MoNiSi [Pnma] by DFT (r2SCAN) => ρ 8.06 g/cm³, energy above the lowest-energy combination of other phases -30 meV/atom, cohesive energy 5.47 eV/atom, N(E_F) 0.55 per eV per atom
AgAlS2 [R-3m] by r2SCAN+rVV10 => ρ 4.82 g/cm³, energy above the lowest-energy combination of other phases 80 meV/atom, cohesive energy 4.08 eV/atom [observed: AgAlS2 (chalcopyrite, I-42d): density = 3.94 g/cm³]
rhombohedral CsLa3O5 [R3m] by r2SCAN+rVV10 => ρ 6.22 g/cm³, energy above the lowest-energy combination of other phases 47 meV/atom, cohesive energy 6.38 eV/atom
D019 lanthanum trialuminide by DFT (r2SCAN) => ρ 4.07 g/cm³, cohesive energy 4.16 eV/atom, N(E_F) 0.34 per eV per atom [observed: density = 4.12 g/cm³ (X-ray density)]